Calculated properties

Compound	Symmetry	System	Functional	Remark	Isotropic hf interaction constant a of ⁶⁹Ga [MHz]	b(⁶⁹Ga) (axial hf term, A∥ = a + 2b) [MHz]
beta-gallium sesquioxide	-	Tc at the Ga position, charge +1, spin 3/2, on the Ga site with 6 O at a mean 2.00 Å, about Cs symmetry, nucleus: Ga with 6 O at 1.91 to 2.13 Å, 3.14 Å from the atom with the most spin, mean of 2 alike	DD-PBE0 on HSE06 geometries	the isotropic part lacks core polarization	23.6	1.05
hexagonal GaN	-	Mn–Al defect pair (MnGa–AlGa), charge +1, spin 3/2, about C1 symmetry, nucleus: Ga with 4 N at 1.93 to 2.00 Å, 3.19 Å from the atom with the most spin	HSE06	the isotropic part lacks core polarization	23.3	1.44
zinc-blende GaP	F-43m	Cd on Ga's site next to a vacancy of P, charge +1, spin 1/2, about Cs symmetry, nucleus: Ga with 3 P at 2.31 to 2.32 Å, 4.3 Å from the atom with the most spin	DD-PBE0 on HSE06 geometries	this charge is never the stable one; the isotropic part lacks core polarization	27.8	24.4
cubic GaAs	-	N–Ga defect pair (NAs–GaAs), charge -1, spin 1/2, about C1 symmetry, nucleus: Ga with 1 Ga at 2.45 Å and 3 As at 2.47 to 2.50 Å, 2.45 Å from the atom with the most spin	r²SCAN on HSE06 geometries	the isotropic part lacks core polarization; in a test radical the isotropic part was over 25% off the all-electron value	216	19.2
cubic In2O3	-	Ga–C defect pair (GaIn–CO), charge +3, spin 1/2, on the In site with 6 O at a mean 2.19 Å, about C1 symmetry, nucleus: Ga with 3 O at 1.85 to 1.86 Å and 1 C at 1.91 Å, part of the defect, 3.31 Å from the atom with the most spin	PBEsol on HSE06 geometries	probably depends on the cell's size; the isotropic part lacks core polarization	3.69	3.71
ZnGaInO4	P2/m, #10	W–N defect pair (WIn–NO), Ga and Zn ordered in rows, charge +1, spin 1/2, on the In site with 6 O at a mean 2.19 Å and the O site with 1 Ga and 3 In at a mean 2.15 Å, about Cs symmetry, nucleus: Ga with 4 O at 1.88 to 2.08 Å and 1 N at 2.04 Å, 3.48 Å from the atom with the most spin	DD-PBE0 on HSE06 geometries	sensitive to the k-mesh; rough, as it's sensitive to the k-mesh; the isotropic part lacks core polarization	2.71	-0.60